First-principles data

Compound; Space group; Case; expt.; Method; Remark; Result
AuPt; P4/nmm, tetragonal; -; Au0.5Pt0.5 (alloy): resistivity 43.5 μΩ cm (quenched single-phase solid solution, approximate maximum near 50% Au); r²SCAN; -; room-temperature resistivity 10.1 uOhm cm
AsLa2Te; P4/mmm, tetragonal; -; -; GGA-PBEsol; -; "lowest optical-branch frequency at the BZ center (negative for an imaginary mode) 62.48 cm-1; phonon-induced electrical resistivity parallel to the basal plane at 300 K 20.73 uOhm cm; phonon-limited resistivity along the c axis at 300 K 22.52 uOhm cm; electron-phonon coupling parameter 0.242; electron MFP at 300 K 10.09 nm"
Pb5S3Te2; C2/m; -; -; GGA-PBEsol; -; volume per atom 28.6 Å3/atom
HfZr2; P6/mmm, hexagonal; biaxially strained by -1.5% in the (0001) plane; -; r2SCAN+SOC; -; "density of states within about 0.2 eV of the Fermi energy 0.671 states/eV per atom; average band velocity magnitude at E_F 4.046 10⁵ m/s; strain energy per atom 7.871 meV atom⁻¹; avg. in-plane stress (+ = tension) -3.787 GPa"
AlIn2N3; I-4m2, tetragonal; biaxially strained by +0.75% in the (001) plane; -; PET-OMat-S (machine-learned potential); -; volume per atom 14.1 Å3/atom
HgMg3S2SeTe; Cm, monoclinic; -; -; r2SCAN+D4+SOC; -; ΔE_mix vs. Cm Hg4S2SeTe and Cm Mg4S2SeTe 34.75 meV atom⁻¹
Al3PtSr; I4mm, tetragonal; -; -; HSE; -; lowest optical-branch frequency at the BZ center (negative for an imaginary mode) 95.47 cm-1
RuV2; P-3m1, trigonal; with the lattice vectors of Ta2Ru; -; SCAN; -; calculated energy band gap 0.00 eV
MgPo; F-43m, cubic; -; -; HSE; -; bulk elastic modulus 32 GPa
ISbTe; P3m1, trigonal; -; -; r2SCAN+D3(BJ); doubtful; "average κ_L at 300 K 2.102 W/(m·K); basal-plane (⊥ c) lattice thermal conductivity at T = 300 K 2.827 W/(m·K); c-axis lattice thermal conductivity at 300 K 0.654 W/(m·K); average κ_L at 300 K (isotopically pure) 2.111 W/(m·K)"
BaGe2; I41/amd, tetragonal; with the lattice vectors of BaSi2; -; r2SCAN-L; -; density of states within about 0.2 eV of the Fermi energy 0.339 states/eV per atom
NbPtRu2; C2/m, monoclinic; -; -; GGA-PBEsol; -; density of states within about 0.4 eV of the Fermi energy 0.730 states/eV per atom
Au2ClCs4H; P2/m, monoclinic; -; -; r²SCAN; doubtful; m_h* (harmonic average over directions) 0.945 mₑ
CoNiPt; Imm2, orthorhombic; -; -; OFR2; -; calculated energy band gap 0.00 eV
Au2HPS4; P1, triclinic; biaxially strained by +2% in the (001) plane; -; r²SCAN; -; "lowest optical-branch frequency at the BZ center (negative for an imaginary mode) 44.30 cm-1; mean clamped-ion dielectric constant 4.644; mean long-wavelength refractive index 2.155"
La2PtTe; R-3m; -; -; HSE; -; volume per atom 31.1 Å3/atom